r2SCAN+rVV10 gives C15H22AlNO (P-1) an elastic tensor component C$_{11}$ of 15.3 GPa, an elastic tensor component C$_{12}$ of 5.6 GPa, an elastic tensor component C$_{13}$ of 3.7 GPa, an elastic tensor component C$_{22}$ of 20.5 GPa, an elastic tensor component C$_{23}$ of 8.6 GPa and an elastic tensor component C$_{33}$ of 32.0 GPa.

DFT-r2SCAN gives AlRh$_5$Fe$_2$ (Pbam, no. 55) a density of states at the Fermi energy of 0.58 per eV per atom.

DFT-r2SCAN predicts that Al$_8$CoFe$_2$ (C2/m, no. 12) has an incompressibility of 109 GPa.

DFT-r2SCAN gives Sn$_{13}$Fe$_2$ (P$\bar{1}$, no. 2) a mean atomic volume of 27 Å^3/atom.

DFT-r2SCAN gives CuPt$_3$Ca$_2$ (P6$_3$/mmc, no. 194) a calculated energy gap of 0.0 eV.

DFT-HSE06 gives InSc$_4$N$_3$ (P6$_3$/mmc, no. 194) a calculated E$_g$ (with SOC) of 0.00 eV.

r2SCAN+rVV10 predicts that HfCsCl$_{14}$ (P1, no. 1) has a nearest-neighbour spacing d(Cl–Cl) of 2.01 Å, a NN Hf–Cl separation of 2.35 Å and a NN Cs–Cl separation of 3.41 Å.

DFT-r2SCAN gives Pd$_3$Hf$_3$Sb$_4$ (I$\bar{4}$3d, no. 220) a density of states effective mass for electrons of 0.71 m_e, an effective density of states in the conduction band at 300 K of 1.5e+19 cm⁻³, an energy separation between the two lowest conduction bands of 0.00 eV, a hole effective mass of 1.9 m_e, a hole density-of-states effective mass of 11 m_e and an effective density of states in the valence band at 300 K of 9.4e+20 cm⁻³.

DFT-r2SCAN gives AlZn$_2$AuY (Imm2, no. 44) an average Bader volume of Y of 16.3 Å3, an average Bader volume of Au of 29.6 Å3, an average Bader volume of Zn of 18.3 Å3 and an average Bader volume of Al of 11.1 Å3.

r2SCAN+rVV10 gives Sr$_3$Tl$_2$Br$_8$ (C2/m, no. 12) an energy separation ΔE to the next valence band of 0.04 eV.

r2SCAN+U shifted to the HSE06 gap predicts that UHgTl$_2$Br$_6$ (P1, no. 1) has a lowest photon energy with direct absorption coefficient α$_{dir}$ ≥ 1 μm⁻¹ of 3.19 eV, a calculated optical absorption onset relative to E$_g$ of 0.42 eV, a lowest photon energy with direct absorption coefficient α$_{dir}$ ≥ 10 μm⁻¹ of 4.81 eV, a direct optical absorption coefficient α at λ = 589 nm of 0.00 per μm and an ideal solar cell efficiency η (thickness L = 0.5 μm, direct absorption) of 3.2 %.

DFT-r2SCAN gives Cu$_9$SrGe$_4$ (I4/mcm, no. 140) an avg. Bader charge (Sr) of 1.41 e, an avg. Bader charge (Cu) of -0.05 e and an avg. Bader charge (Ge) of -0.23 e.

DFT-r2SCAN gives triiron aluminide (Fe$_3$Al) (P2/m, no. 10) a CIELAB lightness L* of 79, an a* coordinate in CIELAB color space of 0.00, a colour coordinate b* of 4 and a CIELAB chroma of 4.

r2SCAN+rVV10 predicts that Rb3PaGe2Te6 (C2/m) has an energy above the hull (EAH) of 37 meV/atom, a cohesive energy of 3.53 eV per atom, a ρ of 5.42 g/cc and an energy of formation including the spin-orbit interaction of -0.828 eV per atom.

r2SCAN+U predicts that erbium iron garnet (Fe$_5$Er$_3$O$_{12}$) has an Er 5d PDOS per atom integrated over occupied states of 1.2, a barycentre of the filled part of the Er 5d band referenced to the valence band edge E$_v$ of -3.38 eV, a Fe 3d PDOS per atom integrated over occupied states of 5.7, a barycentre of the filled part of the Fe 3d band referenced to the valence band edge E$_v$ of -5.35 eV, an O 2p PDOS per atom integrated over occupied states of 5.1 and a barycentre of the filled part of the O 2p band referenced to the valence band edge E$_v$ of -2.74 eV.

DFT-HSE06 gives C6H13NO2 (P1) a calculated minimum vertical gap between the valence and conduction bands of 6.88 eV and a calculated E$_g$ (with SOC) of 6.82 eV.

r2SCAN+rVV10 predicts that C$_{12}$H$_{12}$Ag$_2$CoN$_8$ (P$\bar{4}$2$_1$c, no. 114) has an elastic tensor component C$_{11}$ of 45.9 GPa, an elastic tensor component C$_{12}$ of 10.2 GPa, an elastic tensor component C$_{13}$ of 16.5 GPa, an elastic tensor component C$_{33}$ of 27.8 GPa, an elastic tensor component C$_{44}$ of 11.0 GPa and an elastic tensor component C$_{66}$ of 8.1 GPa.

DFT-r2SCAN predicts that Ga$_2$Rh$_2$Mg (P4/mbm, no. 127) has a Rh 4d PDOS per atom integrated over occupied states of 8.5, a centre of gravity of the occupied Rh 4d states with respect to the Fermi energy of -2.72 eV, a Ga 4s PDOS per atom integrated over occupied states of 1.1, a centre of gravity of the occupied Ga 4s states with respect to the Fermi energy of -7.37 eV, a Ga 4p PDOS per atom integrated over occupied states of 2.3 and a centre of gravity of the occupied Ga 4p states with respect to the Fermi energy of -3.79 eV.

r2SCAN+rVV10 gives Ra$_2$SeS (R$\bar{3}$m, no. 166) an energy above the hull (EAH) of 4 meV/atom, a cohesive energy of 4.55 eV per atom, a ρ of 6.23 g/cc and an energy of formation including the spin-orbit interaction of -2.266 eV per atom.

DFT-r2SCAN predicts that AuAg$_5$ (Cmmm, no. 65) has a spectral reflectance R(λ) at 450 nm of 88 %, a spectral reflectance R(λ) at 550 nm of 95 %, a spectral reflectance R(λ) at 633 nm of 96 % and a spectral reflectance R(λ) at 650 nm of 96 %.

DFT-r2SCAN gives MgNa$_2$Si (P6$_3$/mmc, no. 194) an effective mass of holes in the a–b plane of 0.42 m_e and a hole effective mass along [001] of 25 m_e.

DFT-r2SCAN predicts that CdMgPbF$_6$ (P$\bar{3}$1c, no. 163) has an E$_f$ of -2.9 eV per atom.

DFT-r2SCAN predicts that Co$_{19}$Zr$_5$P$_{12}$ (P$\bar{6}$2m, no. 189) has a NN Co–P separation of 2.08 Å and a NN Zr–P separation of 2.74 Å.

r2SCAN+U shifted to the HSE06 gap predicts that CeKCs$_2$Cl$_6$ (Fm$\bar{3}$m, no. 225) has a long-wavelength refractive index of 1.54, an electronic dielectric constant of 2.36, a refractive index n (λ = 589 nm) of 1.55, an Abbe coefficient of 61, a lowest photon energy with direct absorption coefficient α$_{dir}$ ≥ 1 μm⁻¹ of 6.04 eV and a calculated optical absorption onset relative to E$_g$ of 1.30 eV.